## monoclinic Tb2Cu(SO4)2(OH)4 (P21/c)
r²SCAN results
bulk modulus: 80 GPa